Calculated properties

Compound, Symmetry, System, Theory, Remark, Result
ordered AlSb₀.₇₅As₀.₂₅, No. 215, "Pd incorporated on the Al sublattice (PdAl), atomically ordered alloy", r2SCAN+rVV10, this charge state isn't settled, "d_min(Pd–As), q = -1 2.48 angstrom; off-center distance of the Pd dopant, charge state -1 0.16 angstrom"
CuAu-ordered Ga₀.₅Al₀.₅As, No. 115, "Pd incorporated on the Al sublattice (PdAl), atomically ordered alloy", HSE06 hybrid DFT, -, "d_min(Pd–As), q = +1 2.40 angstrom; off-center distance of the Pd dopant, charge state +1 0.21 angstrom; d_min(Pd–As), q = -1 2.44 angstrom; off-center distance of the Pd dopant, charge state -1 0.13 angstrom; d_min(Pd–As), q = -2 2.43 angstrom; off-center distance of the Pd dopant, charge state -2 0.04 angstrom"
Ga7AlAs8, F-43m, "Pd on Al's site, an ordered alloy", r2SCAN meta-GGA, this charge state isn't settled, "d_min(Pd–As), q = +1 2.42 angstrom; off-center distance of the Pd dopant, charge state +1 0.03 angstrom"